- AgClO₂Sr₂ [No. 166]: PET-MAD-S 1.6 (machine-learned potential) (remark: without LO-TO splitting) maximum zone-center phonon frequency (no LO-TO splitting) 541 cm⁻¹
- AlGa₂N₃Zr₆ [No. 12]: TM cell volume per atom 16.0 A^3/atom
- Ga₂Hf₂La [No. 139]: LAK (remark: doubtful: it includes the strain energy of another functional's geometry) ΔE_f -0.40 eV per atom
- C₆NbTi₅ [No. 164], +3% strain along [0001], no Poisson relaxation: DFT (PBEsol) lowest ω_opt(Γ) (< 0 if imaginary) 103.5 cm⁻¹